First-principles data

crystal  symmetry  case  functional  remark  result
α-quartz SiO2  P3221  Tc on Si's site, net spin 1 μB at charge +2 and 2 μB at charge +1  HISS  such values missed their lab check  vertical emission energy for recombination of a conduction band electron with the defect in charge state +2 6.74 eV; E_opt (vertical), hole photoionization to the valence band from charge +2 2.24 eV
the reactant complex of the gas-phase silylation RuF5 + Si2Cl6 → Ru(SiCl3)F4 + SiCl3F  -  quartet  PW6B95-D3(BJ)//ωB97X-D3(BJ)  not checked against measurements  298 K enthalpy referenced to the isolated reactants -78.2 kJ mol⁻¹
elementary step AlCl3F* → AlCl3* + F* at the Al/Ru-terminated (110) surface of RuAl  -  -  rev-vdW-DF2  this method puts whole depositions too far uphill  ΔrE for separately adsorbed species 0.25 eV
Ta(110) with a terrace F coverage of 7.3 nm⁻²  -  etch step *TaF2 + *F → TaF3(g) (the Ta is an adatom, and takes F from the terrace), 1.23 nm² surface cell  r2SCAN+rVV10  a structure isn't fully relaxed  ZPE correction to the reaction energy with products fully separated -0.03 eV
Zr2Al2O7 (amorphous)  -  one Kr atom, transition state at a single cell's bottleneck: centre to nearest atom of the empty glass 0.89 Å, shortest guest–glass separation Kr···O 2.59 Å  r2SCAN+rVV10  a learned potential made the glass; bonds of the glass change; the gas only turns or shifts at the saddle; a lower path may be missing  guest harm. vib. freq. (highest, glass fixed) 230 cm-1; harmonic wavenumber ν̃ of the 2nd highest guest mode in a rigid glass matrix 150 cm-1
diamond-cubic Ge  Fd-3m  Al on Ge's site next to S on Ge's site, at the measured lattice, charge 0, spin 1/2, about C3v symmetry, nucleus: Ge with 4 Ge at 2.45 to 2.46 Å, 9.78 Å from the atom with the most spin, mean of 3 alike  DFT-HSE06  the cell is far too small for this state; sensitive to the k-mesh  Voronoi spin population of the atom 0.003 electrons; s-orbital spin population in the atom's PAW sphere 0.001 electrons
amorphous indium-gallium oxide (2:1 In:Ga)  -  In atom (neighbours O at 2.11, 2.16, 2.32, 2.33 and 2.38 Å; H at 1.85 Å; nearest metal In at 3.28 Å; 1.85 Å from the defect) at interstitial H (charge -1; as H on metal; nearest metals In at 1.8 Å, In at 2.0 Å, In at 2.1 Å, Ga at 3.2 Å and In at 3.5 Å)  r2SCAN ΔSCF  not checked against measurements; a learned potential made the glass; usually not the lowest form at this charge; without the cell's charged background, about 0.2 eV higher per unit of positive charge  In 3d BE shift vs. mean In BE of the defect-free film 0.10 eV
Ge(GeH3)2(OH)-GeH3 germanium cluster model with its Ge-Ge bond oxidized by peroxyacetic acid and HF in aqueous solution  -  stepwise oxidation by 1 molar preassociated etchant with 3 added explicit waters  PBE0-D3(BJ)/SMD//B3LYP-D4  this method missed its lab check; ωB97M-V's barriers for Ge and SiGe are far above those from measured etch rates  ΔG‡(25 °C, largest rise from reactants or any earlier minimum) 90.2 kJ mol⁻¹; log10 of the Eyring rate constant per bond (s⁻¹) at 25 °C and 1 M preassociated etchant -3.0
amorphous silicon nitride with excess silicon and 13 at.% incorporated H (SiN:H, simulated as Si52N56H16)  -  reaction Si-Si + HCl → Si-Cl + H-Si of one molecule with one Si-Si bond, one typical site, d(Si–Si) = 2.44 Å, attacked Si bound to 3 N + 1 Si, leaving Si to 3 N + 1 Si, ∠(attacked–leaving–neighbor) = 90°, 114°, 119°  r2SCAN+rVV10  barely checked against measurements; the glass is a bond-switching model; probably about 0.2 eV too low, to judge by coupled cluster on molecules  transition-state energy relative to the gas-phase molecule and pristine glass 3.89 eV; transition-state energy above the molecule's lowest state beside the bond 0.06 eV
bare β-Ga2O3(010)  -  etch step *Ga + *OH + HCl(g) → *Ga-Cl + H2O(g) (HCl turning OH into H2O; once the site has reacted with 1 HCl), 1.37 nm² cell  HSE06-D3(BJ)//r2SCAN+rVV10  not checked against measurements; includes a rearrangement after desorption; the surface is metastable, as it has a lower form  energy required to desorb the volatile reaction product 1.32 eV
amorphous LaAlO3  -  reaction Al-O + HF → Al-F + H-O of one molecule with one Al-O bond, at one 1.76 Å bond picked for a low product, with the attacked Al bonded to 4 O, and the leaving O to 2 Al and 1 La at angles of 95° and 121° to the bond  PBE0-D3(BJ) on r2SCAN+rVV10 geometries  the same calculation in r2SCAN+rVV10 missed its lab check on reaction energies; a learned potential made the glass; other bonds change too; the search is unsure in glasses with a metal; the molecule falls apart with no barrier; the attacked bond doesn't fully break  net reaction energy E_rxn (reference: molecule in vacuum and empty glass matrix, negative values favorable) -2.09 eV
Ti3SiC2  P63/mmc  migration of the H interstitial, over-barrier hopping only, along the fastest axis, (001) in-plane  RPBE + harmonic transition-state theory on rescaled r2SCAN geometries and vibrations  not checked against measurements  log₁₀ D (D in m²/s) at 100 °C -10.9; log₁₀ D (D in m²/s) at 400 °C -8.9; log₁₀ D (D in m²/s) at 800 °C -8.0; Arrhenius activation energy Ea of diffusion at 400 °C 0.33 eV; log₁₀ of the diffusivity prefactor in m²/s at 400 °C -6.4
monoclinic HfO2  P21/c  Nb on Hf's site next to interstitial H, in its lowest form at each charge  DD-r2SCAN  the supercell may bias an open shell's anisotropy; not checked against measurements  biaxial strain coefficient of the formation energy ((001) plane, tensile strain positive) in charge state +1, Fermi energy at the valence-band maximum -8 meV/%; dE_f/dε (uniaxial stress ∥ [100], tensile ε > 0, q = +1, EF = E_VBM) 28 meV/%
wurtzite-type GaN with calcium substituted on 16.7% and zirconium on 16.7% of the cation sites  -  (0001) film, equibiaxial strain 0%, one SQS realization (Ga32Ca8Zr8N48), lowest unconstrained path found for polarization switching in 48 f.u.  DFT-r2SCAN  not checked against measurements  ferroelectric switching barrier 61.1 meV per formula unit
amorphous gallium-zinc oxide (2:1 Ga:Zn)  -  Ga atom (bonded to 4 O; 3.56 Å from the defect) at an O vacancy holding one H (charge +1; as H on metal; the missing O was bonded to 3 Ga; nearest metals Ga at 1.6 Å, Ga at 2.2 Å, Ga at 2.7 Å, Zn at 3.2 Å and Ga at 3.5 Å)  LAK on r2SCAN geometries  such values missed their lab check; a learned potential made the glass  C_Q(⁷¹Ga) -9.5 MHz
pristine GaN(10-10)  -  C atom (bonded to 3 H and Al; one of 2 alike) of intact adsorbed AlMe2(OiPr), adsorbed at an areal density of 1.01/nm²  HSE06 ΔSCF on r2SCAN+rVV10 geometries  its lab check passed, but had no case like this; at best metastable, as a reacted form is lower  EB(C 1s) (adsorbate-free surface E_vac = 0, calibrated to one experimental line) 287.78 eV
amorphous In-Ga-Zn oxide (In:Ga:Zn = 3:2:1)  -  mean spectrum of 8 random O atoms, defect-free, quenched sample 5, 1 eV broadening, energy scale calibrated to ZnO's measured peak  LAK with a full core hole on r2SCAN geometries  such values missed their lab check; a learned potential made the glass  O K-edge onset energy (σ = 0.25 Mb) 531.89 eV; O K-edge XAS centroid (528–548 eV) 538.36 eV; position of the only O K-edge absorption peak 534.0 eV
Si0.5Ge0.5(100) p(2×2) buckled-dimer surface with 3.3 Cl atoms nm⁻² adsorbed on the initially clean surface  -  reaction HCl(g) → Cl(surface) + 1/2 H2(g), 1.23 nm² surface cell  HSE06//r2SCAN+rVV10  r2SCAN+rVV10 missed its lab check on metals; one random arrangement of the alloy  avg. reaction energy, zero to current coverage -1.46 eV
P-doped Si3Ge (P-4m2, 1.04% of Si sites substituted, 3.8×10²⁰ cm⁻³)  -  ordered alloy, periodic array of neutral dopants, site beside 4 Si, at the undoped r2SCAN lattice, site symmetry -42m  DFT-r2SCAN  not checked against measurements; another form is close in energy, and other methods may prefer it; rough, as the carriers share unlike valleys  average linear lattice strain if the cell were allowed to relax -0.068 %; relative change in lattice parameter c on relaxing the cell -0.002 %; lattice strain ε⊥c for an unconstrained cell -0.100 %; solute lattice expansion coefficient (linear strain per solute number density) -1.79 Å^3; theoretical band gap change due to dopant-induced lattice strain alone -0.010 eV
a-InGaZnO4 (cooling rate 3 K/ps)  -  O atom (neighbours Zn at 1.89 Å (which has 4 O), Zn at 1.95 Å (5 O), Zn at 2.05 Å (3 O), In at 2.11 Å (4 O); 2.52 Å from the defect) at an O vacancy holding one H (charge +1; as H on metal; the missing O was bonded to 2 In and 2 Zn; nearest metals Zn at 1.9 Å, In at 2.0 Å, Zn at 2.3 Å, In at 2.4 Å and Ga at 3.4 Å)  LAK ΔSCF on r2SCAN geometries  not checked against measurements; a learned potential made the glass; without the cell's charged background, about 0.2 eV higher per unit of positive charge  O 1s BE shift vs. mean O BE of the defect-free film 0.12 eV
the reaction AlH(CH3)2* → AlH(CH3)* + CH3* on Al/Sc-terminated Al3Sc(111) precovered with 2.5 Me-amd per nm²  -  2.03 nm² cell, Me-amd: N,N'-dimethylacetamidinate  optB88-vdW//rev-vdW-DF2  the same calculation in rev-vdW-DF2 missed its lab check on clean surfaces' barriers; the barrier may be too high, as the path starts above the reactants' lowest state; the surface itself rearranges; the layer rearranges into a higher form than its reference, and a lower one may exist  forward barrier Ea,fwd, referenced to the adsorbed reactant 0.72 eV; reverse Ea relative to isolated adsorbed products 0.57 eV; energy of the activated complex relative to the reactant in the gas phase -0.96 eV
In vacancy near the interface of Al2O3 on In-terminated InP(001)  -  1.2 Å deep in InP, measured from interface 1 (upper cation-terminated (001) face of InP against Al2O3), 2 O + 2 P neighbours  DFT-r2SCAN  one site in one model; the defect moves or rebonds away from this site; includes a wider rearrangement of the stack; not converged with the cell's size; a charge may be bound only by the small cell; the same calculation in HSE06 missed its lab check  +3/+1 CTL relative to the InP VBM 0.15 eV
bare rutile GeO2(110)  -  etch step *GeF + HF(g) → *GeF-F + H (on 1 O) (HF splitting its H-F bond; once the site has reacted with 1 HF), 1.07 nm² cell  r2SCAN+rVV10  not checked against measurements; other bonds change too; sensitive to the slab's thickness  reaction energy ΔEr (product relative to isolated reactants) 0.12 eV
a-InGaZnO (In:Ga:Zn = 1:3:2)  -  Ga atom (bonded to 4 O; 2.80 Å from the defect) at an O vacancy holding two H (charge +2; as one H on metal and a hydroxyl; the missing O was bonded to 2 Ga and 2 Zn; nearest metals Zn at 1.5 Å, Ga at 1.9 Å, Zn at 2.2 Å, Ga at 2.3 Å and Ga at 3.3 Å)  DFT-r2SCAN  not checked against measurements; a learned potential made the glass; without the cell's charged background, about 0.2 eV higher per unit of positive charge; with the core hole its sign may differ  Ga 1s binding energy shift without final-state effects, relative to the Ga average in the defect-free film 0.09 eV; defect-induced initial-state shift in the Ga 1s binding energy of the same atom -0.13 eV
single Cd atom on freestanding 1H-WSe2 monolayer with two adjacent Se column vacancies (four Se atoms missing)  -  -  rev-vdW-DF2 on r2SCAN+rVV10 geometries  not checked against measurements  ΔE‡ for passage through the sheet, relative to the landing site 0.73 eV; barrier to cross the sheet from its most stable binding site 0.82 eV
aqueous [Ti(C2H5NO2)(OH)(H2O)4]²⁺  -  octahedral, doublet, ligand bound by 1 carboxyl O, protonated at amine N; ligand, in any protonation state: glycinate  B3LYP-D4/C-PCM with no outer waters  -  O–H bond length of the H with the most positive partial charge 0.971 Å; vibrational ZPE 507.2 kJ mol⁻¹; coordination number of Ti 6
a-InGaZnO (In:Ga:Zn = 10:1:1)  -  O atom (bonded to 3 In and 1 Zn; 2.90 Å from the defect) at an O vacancy (charge +2; the missing O was bonded to 2 In and 1 Ga; nearest metals Ga at 1.3 Å, In at 2.4 Å, In at 2.5 Å, Zn at 2.9 Å and In at 3.3 Å)  DFT-r2SCAN  such values missed their lab check; a learned potential made the glass; includes a lasting rearrangement of the glass  ¹⁷O quadrupole coupling C_Q (eQV_zz/h) -1.29 MHz; asymmetry ηQ of the quadrupole coupling tensor 0.87
B-Y co-doped h-BN-like AlN (8.33% B, 8.33% Y of cation sites), constrained to be planar  -  stress-free, Al40B4Y4N48 SQS supercell, one configuration  DFT (LDA)  not checked against measurements  energy difference from the wurtzite phase, E − E_wurtzite 238.3 meV per formula unit
a-InGaZnO (In:Ga:Zn = 1:1:2)  -  O atom (bonded to 3 In and 1 Zn; 2.83 Å from the defect) at an O vacancy (charge +2; the missing O was bonded to 2 In and 2 Zn; nearest metals Zn at 2.3 Å, In at 2.3 Å, In at 2.3 Å, Zn at 2.8 Å and Zn at 3.2 Å)  DFT-r2SCAN  such values missed their lab check; a learned potential made the glass  ¹⁷O quadrupole coupling C_Q (eQV_zz/h) 1.95 MHz; asymmetry ηQ of the quadrupole coupling tensor 0.48
RuO2  P42/mnm  migration of the N interstitial, N_O at rest (O ejected), p(NH3) = p(H2) = 1 bar, infinite dilution, compound formation suppressed  r2SCAN+rVV10 + harmonic transition-state theory on rescaled r2SCAN geometries and vibrations  not checked against measurements; run without spin, though r2SCAN would give the crystal moments  log₁₀[Φ/(atoms m⁻¹ s⁻¹)] at 100 °C -54.6; log₁₀[Φ/(atoms m⁻¹ s⁻¹)] at 400 °C -19.5; log₁₀[Φ/(atoms m⁻¹ s⁻¹)] at 800 °C -3.0
As-substituted ZnO (P63mc, Zn-site dopant fraction 2.78%, dopant concentration 1.2×10²¹ cm⁻³)  -  periodic array of neutral dopants, undoped r2SCAN lattice, site symmetry m, no SOC  DFT-r2SCAN  not checked against measurements; another form is close in energy, and other methods may prefer it  doping-induced shift of the lowest level of the split conduction band edge -1.123 eV; spectral weight of the lowest sublevel of the split CBM 17 %; doping-induced shift of the second-lowest level of the split conduction band edge 0.273 eV; unfolded spectral weight of the second-lowest component of the split conduction band minimum 76 %
amorphous indium-zinc oxide (5:1 In:Zn)  -  O atom (of a hydroxyl; neighbours Zn at 2.06 Å (which has 4 O), In at 2.21 Å (5 O), In at 2.46 Å (6 O); H at 0.972 Å; 0.97 Å from the defect) at an O vacancy holding two H (charge +2; as one H on metal and a hydroxyl; the missing O was bonded to 3 In; nearest metals In at 2.0 Å, In at 2.1 Å, In at 2.3 Å, Zn at 3.4 Å and In at 3.6 Å)  LAK ΔSCF on r2SCAN geometries  a learned potential made the glass; without the cell's charged background, about 0.2 eV higher per unit of positive charge  O 1s BE shift vs. mean O BE of the defect-free film 2.02 eV